Simulation summary

formula & space group & theory & bulk modulus [GPa] \\
\hline
triclinic FeV(PO$_4$)$_2$F$_2$ & P$\bar{1}$, no. 2 & r2SCAN+U & 68 \\